First-principles data

crystal, space group, method, remark, result, measured
monolayer PtSe2 on TiTe2, -, r2SCAN+rVV10, -, unrelaxed interfacial cleavage energy 0.292 J/m^2; interfacial spacing 3.35 Å; WF of the contact 5.02 eV; change in vacuum level upon adsorption of the 2D material 0.000532 eV, -
"Nb (110) on a trigonal Si₃N₄ (10-10) substrate, coincidence cell 2", -, r2SCAN+rVV10 with HSE06 band edges, this method failed a lab check: a barrier's change between two metals on one substrate, barrier height Φ_Bn 3.79 eV; barrier height Φ_Bp 2.36 eV, -
Sb₂Te (0001) on ZrSe₃ (001), -, r2SCAN+rVV10, -, shortest nearest-neighbour distance across the interface 3.70 Å; interfacial dipole -0.613 eV, -
Bi₂S₃ (100) on cubic ZnS (110), -, r2SCAN+rVV10, -, work of separation (WoS) 0.412 J/m^2; shortest nearest-neighbour distance across the interface 2.48 Å; interfacial dipole -0.599 eV, -
silver aluminum ditelluride (AgAlTe₂), I-42d, HSEsol, -, computed smallest direct gap 2.09 eV; crystallographic density D_x 5.43 g/cc; E_compound − E_competing phases -61 meV atom⁻¹, "band gap 2.27 eV (chalcopyrite, direct)"
AgInS₂ (101)/PbF₄ (001), -, r2SCAN+rVV10 with HSE06 band edges, -, VBO (AgInS₂ relative to PbF₄) 3.21 eV; CBO (AgInS₂ relative to PbF₄) 0.912 eV, -
R-3 NiTiO3(0001) on F-43m InAs(111)A, -, r2SCAN+rVV10 with HSE06 band edges, -, VBO (NiTiO₃ relative to InAs) -2.59 eV; CBO (NiTiO₃ relative to InAs) 1.29 eV, -
"junction between AlAs and InₓAl₁₋ₓP (x = 0.375), pseudomorphic on GaAs(001)", -, HSE06 + SOC, -, CBO (In₀.₃₇₅Al₀.₆₂₅P relative to AlAs) -0.0865 eV; VBO (AlAs relative to In₀.₃₇₅Al₀.₆₂₅P) 0.256 eV; computed energy gap of AlAs 1.97 eV; computed energy gap of In₀.₃₇₅Al₀.₆₂₅P 2.14 eV, -
NiAl(110) on KBr(110) (rock salt structure), -, r2SCAN+rVV10, -, interfacial separation 3.05 Å, -
WN (0001) on Ti₅Si₃ (0001), -, r2SCAN+rVV10, -, work of separation (WoS) 5.98 J/m^2; shortest nearest-neighbour distance across the interface 2.55 Å; contact potential difference V_CPD 0.921 eV, -
NiWO₄ (120) on BaNiO₃ (10-10), -, r2SCAN+rVV10, -, work of separation (WoS) 0.986 J/m^2; shortest nearest-neighbour distance across the interface 2.02 Å; interfacial dipole 3.03 eV, -
BaZrO₃ (100)/BaZrN₂ (001), -, r2SCAN+rVV10 with HSE06 band edges, -, VBO (BaZrO₃ relative to BaZrN₂) -1.60 eV; CBO (BaZrO₃ relative to BaZrN₂) 1.09 eV, -